Computed values

According to PBEsol, the (10-10) surface of V6Au [R-3] (12.9 Å film) has a surface energy γ of 2.54 J/m².
At the PET-OMAD-S (machine-learned potential) level, a (001)-oriented surface of cubic IrPTe [P213] (15.1 Å thick film) shows a surface energy γ of 1.19 J/m².
According to PBEsol, a (110)-oriented surface of tetragonal Hf4MoPd [P4/mmm] (4.7 Å thick film) has a surface energy γ of 1.94 J/m².
At the r²SCAN+rVV10 level, a (110)-oriented surface of tetragonal Nb4VMn5 [P4/mmm] (8.5 Å thick film) (remark: doubtful: it includes the strain energy of another functional's geometry) shows a surface energy γ of 2.49 J/m².